Computed values

## W11Ru in Immm
PET-OMAD-S (machine-learned potential) results
ΔE_f: 0.0 eV atom⁻¹

## anti-CdCl2-type Cs2O in R-3m, -1.5% biaxial strain in the (0001) plane
LDA results
E_strained − E_unstrained: 1.793 meV/atom
average in-plane stress (tensile positive): -0.648 GPa

## monoclinic TiSb3P in Pm, monoclinic, uniaxial [010] strain of +3%, laterally clamped
r2SCAN results
mean NN distance: 2.677 Å
shortest P–neighbor distance in the first coordination shell: 2.455 Å
first-shell P bond distance (max.): 2.833 Å

## BaAlInPo4 in P422
r2SCAN results
ρ_calc: 6.628 g/cc
mean NN distance: 2.913 Å
lattice parameter along the a axis: 8.850 Å
c-axis lattice parameter: 7.135 Å

## orthorhombic Cu3Pt2Co in Pmmm, orthorhombic, ε_biax = +1.5% in the (001) plane, all other strains zero
r2SCAN results
net magnetization: 0.4 μB per atom

## CoPtO2 delafossite
r2SCAN+rVV10+SOC results
near-Fermi-level density of states (DOS, window half-width ≈ 0.2 eV): 0.113 states/eV per atom

## cubic Ru3Ti5 in Im-3m, cubic
HSE06 results
net magnetization: 0.4 μB per atom

## orthorhombic Sc2PSe in Pmmn, orthorhombic
PBEsol results
ΔE_f: -1.7 eV atom⁻¹

## hexagonal La2O3 in P-3m1, trigonal, +1.2% [0001]/[1-100] shear strain
HSE06 results
mean NN distance: 2.426 Å
shortest La–neighbor distance in the first coordination shell: 2.355 Å
first-shell La bond distance (max.): 2.746 Å

## rhombohedral Au2Ta2C in R-3m, rhombohedral
MACE-MPA-0 (machine-learned potential) results
lowest optical-branch frequency at the BZ center (negative for an imaginary mode): 41.07 cm⁻¹

## rutile GeO2 in P42/mnm, +1% uniaxial strain along [100]
PBE0@PBE results
computed electronic band gap: 4.2 eV
measured: unstrained GeO2 (rutile, P42/mnm): band gap 4.6 eV

## orthorhombic TiZrSc6 in Pmm2, orthorhombic
rSCAN results
near-Fermi-level density of states (DOS, window half-width ≈ 0.2 eV): 1.803 states/eV per atom
largest single-site spin moment (m_max): 0.015 Bohr magnetons